formula & symmetry & theory & result \\
\hline
usovite-type Cr2CuCaBa2F14 & - & r2SCAN+U & mean Bader basin volume (Ba) 23.4 Å³; mean Bader basin volume (Ca) 11.3 Å³; mean Bader basin volume (Cu) 9.1 Å³; mean Bader basin volume (Cr) 7.4 Å³; mean Bader basin volume (F) 13.4 Å³ \\
Th6RuTe2 & P-62m & r2SCAN+rVV10 & mean Bader basin volume (Th) 28.1 Å³; mean Bader basin volume (Ru) 24.9 Å³; mean Bader basin volume (Te) 31.3 Å³ \\